reaction ScI* → Sc* + I* on Al/Sc-terminated Al3Sc(111) precovered with 13.8 Al per nm², simulation cell of 1.16 nm² in the surface plane; rev-vdW-DF2 (remark: the saddle has no imaginary mode on a rigid slab); r(Sc···I) of the scissile bond in the transition structure 4.37 Å; net charge on the adsorbate at the saddle point (Bader partitioning) 0.27 e; zero-point energy contribution to the forward activation barrier -0.01 eV